Computed values

Within PET-OMat-S (machine-learned potential), Co3Pd4Ni3 [Cm] is found to have an E_form of 0.05 eV/atom.

Nb7NiSi8 [Pm] was studied in MACE-MPA-0 (machine-learned potential), where its E_form equals -0.51 eV/atom.